{"compound": "TiVInC", "space_group": "P63mc", "system": "neutral C vacancy, 32-atom cell", "method": "r2SCAN+D3(BJ)-ATM", "spin polarisation near the Fermi level [%]": 7.07, "largest spin moment on one atom [μB]": 1.050}
{"compound": "Hf2MnO3", "space_group": "P-62c", "method": "PBEsol", "remark": "doubtful", "spin polarisation near the Fermi level [%]": 55.09}
{"compound": "Pt2Ni3", "space_group": "I4/mmm", "system": "(101) surface, 5.3 Å film", "method": "r²SCAN", "spin polarisation near the Fermi level [%]": -54.89, "largest spin moment on one atom [μB]": 1.005}
{"compound": "MnRh2Al", "space_group": "Fm-3m", "system": "(110) face, film thickness 6.3 Å", "method": "LDA", "remark": "doubtful", "spin polarisation near the Fermi level [%]": 36.18}
{"compound": "MnCu3Al6", "space_group": "P3m1", "system": "(11-20) face, film thickness 8.2 Å", "method": "PBEsol", "remark": "doubtful", "spin polarisation near the Fermi level [%]": -36.74}
{"compound": "NiCu3Al2", "space_group": "P3m1", "system": "Si_Al defect (site 3 of 4), Si doping level: 25%", "method": "r²SCAN", "spin polarisation near the Fermi level [%]": -16.84, "largest spin moment on one atom [μB]": 0.560}
{"compound": "Ta2Nb2CrN5", "space_group": "I4mm", "system": "(110) face, film thickness 6.5 Å", "method": "BEEF-vdW", "remark": "not the ground state", "spin polarisation near the Fermi level [%]": 1.66, "largest spin moment on one atom [μB]": 3.115}
{"compound": "Fe2Pd5", "space_group": "C2/c", "system": "(001) face, film thickness 3.5 Å", "method": "HSE06", "remark": "doubtful: the cells may be in different spin or electronic states, so their differences needn't come from the stated change", "spin polarisation near the Fermi level [%]": 19.20}